Calculated properties

Compound & Symmetry & Method & CBM effective mass [m_0] \\
\hline
Na3TaF8 & C2/c & r2SCAN & 16.00 \\
TlGaSiO4 & P31c & r2SCAN & 0.81 \\
TlHg2AlBr4 & P1 & r2SCAN+rVV10 & 0.72 \\
Na2Ca3PaS6 & C2/m & r2SCAN & 1.50 \\
RbPa2SbS8 & Cm & r2SCAN+rVV10 & 15.00 \\
AgNiF6 & R-3 & r2SCAN+U & 2.50 \\
KHgSbS3 & C2/c & r2SCAN+rVV10 & 0.60 \\
AgCd2ZnF8 & P-1 & r2SCAN & 31.00 \\
ZnAu2F8 & C2/m & r2SCAN+rVV10 & 1.30 \\
Sr5CaSe6 & C2/m & r2SCAN+rVV10 & 0.40 \\
Eu2Mo3O12 & C2/c & r2SCAN & 38.00 \\
ZrTe5 & Cm & r2SCAN+rVV10 & 0.18 \\
Cs2B6H6 & Fm-3m & r2SCAN & 0.71 \\
Sr2NiV11O22 & Pm & r2SCAN+U & 7.50 \\
Li3CeSb2 & P-3m1 & r2SCAN & 0.41 \\
Li5ReO5 & C2/m & r2SCAN & 1.50 \\